Computed values

[r2SCAN shifted to the HSE06 gap] ThCe2Ca3N6 in C2/m, no. 12: calculated onset above band gap = 0.12 eV, onset of direct absorption at 10 per μm = 2.68 eV, direct absorption at 589 nm = 0.00 per μm, efficiency of an ideal solar cell 0.5 μm thick by direct absorption = 12.7 %
[r2SCAN+U shifted to the HSE06 gap] CaY3Ti4O12 in P1: calculated onset above band gap = 0.18 eV, onset of direct absorption at 10 per μm = 1.90 eV, direct absorption at 589 nm = 23 per μm, efficiency of an ideal solar cell 0.5 μm thick by direct absorption = 24.1 %
[r2SCAN+rVV10 shifted to the HSE06 gap] Cs7SbH2Br2 in Imm2, no. 44: calculated onset above band gap = 0.30 eV, onset of direct absorption at 10 per μm = 2.05 eV, direct absorption at 589 nm = 22 per μm, efficiency of an ideal solar cell 0.5 μm thick by direct absorption = 22.7 %
[r2SCAN+rVV10 shifted to the HSE06 gap] ZnSrBaAs2 in Cmc21, no. 36: calculated onset above band gap = 0.20 eV, onset of direct absorption at 10 per μm = 2.29 eV, direct absorption at 589 nm = 7.6 per μm, efficiency of an ideal solar cell 0.5 μm thick by direct absorption = 27.5 %